Simulation summary

## SiH2F* → SiH2* + F* on the Ni/Si-terminated NiSi(010) surface (lattice parameters b < a < c)
RPBE//rev-vdW-DF2 results
remark: a bond is so stretched that an adsorbate may be little more than its pieces
activation energy from the adsorbed reactant: 0.37 eV

## the reaction CH2CHCHCH2* → CH2CHCCH2* + H* on Rh(211) precovered with 5.6 O per nm², 1.07 nm² cell
optB88-vdW//rev-vdW-DF2 results
remark: the same calculation in rev-vdW-DF2 missed its lab check on clean surfaces' barriers; the layer rearranges into a higher form than its reference, and a lower one may exist; the search may have missed a lower arrangement of the layer
activation energy from the adsorbed reactant: 1.31 eV
reverse reaction barrier with respect to separately adsorbed products: 0.58 eV
coverage-induced shift of the transition-state energy from its clean-surface value, both relative to the gas phase: 0.88 eV